Compound; System; Method; Remark; Al–Cl distance of the forming or breaking bond in the activated complex [Å]; Al–W distance of the forming or breaking bond in the activated complex [Å]; Cl–W distance of the forming or breaking bond in the activated complex [Å]
clean (110) surface of tungsten; "reaction AlCl3 → AlCl2* + Cl* at a full inhibitor layer of butanethiol (bound by BuSH → C4H9S* + ½ H2; 6.1 per nm²), supercell area of 1.48 nm²"; r2SCAN+rVV10; the inhibitors move aside, over an unknown barrier; 2.54; 2.69; 2.56